DFT results

Compound & Symmetry & Case & Theory & Remark & Result \\
\hline
ordered AlSb0.5As0.5 & P-4m2 & point defect Ge_As, chemically ordered alloy, elemental reservoirs (Δμi = 0 for all species) & r²SCAN+rVV10 with HSE06 band edges & not checked against measurements & energy of defect formation with the Fermi level at the gap centre 1.53 eV; thermodynamically stable charge state at EF = E_VBM + Eg/2 -1 e \\
HfO2 on SiO2 (both amorphous) & - & Si atom (bonded to 4 O at 1.58 to 1.77 Å; 2.4 Å from the defect's centre; 5.3 Å into the amorphous SiO2 from the other interface) at interstitial H (charge +1; 5.7 Å into the amorphous SiO2 from the interface) in a stack & PBEsol ΔSCF on HSE06 geometries & atoms' shifts narrowly missed their lab check; one small model of the interface; the frozen core made Si's shifts 12% too large in test molecules & Si 2p binding energy shift with respect to the same atom without the defect 1.57 eV; Si 2p core-level shift in the initial-state approximation, with respect to the same atom in the absence of the defect 1.59 eV; final-state (screening) contribution to the Si 2p binding energy shift relative to the same atom in the defect-free structure -0.02 eV \\
amorphous In-Ga-Zn oxide (In:Ga:Zn = 2:1:1) & - & O atom (bonded to 4 In; 2.38 Å from the defect) at an O vacancy holding one H (charge +1; as H on metal; the missing O was bonded to 3 In; nearest metals In at 1.9 Å, In at 2.1 Å, In at 2.3 Å, In at 3.1 Å and Ga at 3.3 Å) & LAK on r²SCAN geometries & such values missed their lab check; a learned potential made the glass & ¹⁷O QCC (C_Q) -1.45 MHz \\
elementary step Mo(CH3)Cl4* + H* → MoCl4* + CH4* on Mo(111) & - & - & harmonic transition-state theory on r²SCAN+rVV10//rev-vdW-DF2 & the same calculation in rev-vdW-DF2 missed its lab check on barriers; the path may rise further; only an estimate, as no saddle converged; further bonds break past the saddle & base-10 logarithm of the per-site reverse rate constant in s⁻¹ at 300 °C and unit coverages 13.1 \\